Computed values

When Ga2SiTe (I-42d) is calculated with r²SCAN+rVV10, the ω_max is 416 cm-1, the highest zone-centre LO frequency is 416 cm-1, the phonon band centre is 187 cm-1, the Debye temperature from the mean phonon frequency is 358 K, the width of the largest phonon bandgap is 101 cm-1 and the ZPE is 34.7 meV atom⁻¹.
When AuAl5Te8 (P-42m) is calculated with r²SCAN+rVV10, the ω_max is 365 cm-1, the highest zone-centre LO frequency is 365 cm-1, the phonon band centre is 161 cm-1, the Debye temperature from the mean phonon frequency is 310 K, the width of the largest phonon bandgap is 95 cm-1 and the ZPE is 30.0 meV atom⁻¹.